Calculated properties

Ge2Bi2Se5 (Cm) by TASK => calculated bandgap energy 0.73 eV
NiSr2O4 (I4/mmm) by PBEsol+DMFT => calculated bandgap energy 0.00 eV